Simulation summary

Hf2P in P-62m
functional: SevenNet-0 (machine-learned potential)
remark: without LO-TO splitting
highest phonon wavenumber at q = 0 (without LO–TO splitting): 378 cm^-1

Nb3Mo in Fm-3m
functional: MACE-MPA-0 (machine-learned potential)
remark: without LO-TO splitting
highest phonon wavenumber at q = 0 (without LO–TO splitting): 230 cm^-1

NaYAsBr in R3m, +2% biaxial strain in (0001), no Poisson relaxation
functional: LDA
remark: without LO-TO splitting
highest phonon wavenumber at q = 0 (without LO–TO splitting): 201 cm^-1

PdNi6Cu2Sn3 in P-3m1
functional: PET-OMat-S (machine-learned potential)
remark: without LO-TO splitting
highest phonon wavenumber at q = 0 (without LO–TO splitting): 238 cm^-1

Pr2MnN2Cl2 in I4/mmm
functional: MACE-MPA-0 (machine-learned potential)
remark: without LO-TO splitting
highest phonon wavenumber at q = 0 (without LO–TO splitting): 563 cm^-1

Ge3Si in C2/m
functional: PBEsol
remark: without LO-TO splitting
highest phonon wavenumber at q = 0 (without LO–TO splitting): 458 cm^-1

Mg3HgSTe3 in Pmm2
functional: PBEsol
remark: without LO-TO splitting
highest phonon wavenumber at q = 0 (without LO–TO splitting): 338 cm^-1

cubic LaAlO3 in Pm-3m, +4.5% biaxial strain in the (111) plane
functional: LAK
remark: without LO-TO splitting
highest phonon wavenumber at q = 0 (without LO–TO splitting): 589 cm^-1